(100)-oriented PtCo2 surface (#62), 5.1 Å slab; r2SCAN; E_surf 2.19 J m-2
(010)-oriented Ca2N2I surface (#15), 8.1 Å slab; r2SCAN; ionisation energy 3.07 eV
(100)-oriented NiRuHfSi2 surface (#119), 3.8 Å slab; r2SCAN+rVV10; average DOS within approximately ±0.2 eV of the Fermi level 0.425 states/eV per atom
(100)-oriented NiK3O2 surface (#136), 9.0 Å slab; PET-OMat-S (machine-learned potential); E_surf 0.47 J m-2